Compound & Symmetry & System & Method & Remark & Result \\
\hline
Li2SbNbO6 & R-3 & +0.75% uniaxial strain along [0001] & MACE-MPA-0 (machine-learned potential) & - & strain energy 0.375 meV per atom; applied uniaxial stress (σ > 0 for tension) 1.434 GPa \\
Ba$_{2}$SrTi$_{3}$O$_{9}$ & Cmm2, no. 35 & -3.6% biaxial strain in the (010) plane, other dimensions held & rigid-ion Morse (force field) & doubtful & strain energy 45.39 meV per atom; average in-plane normal stress (+ tensile, − compressive) -17.57 GPa \\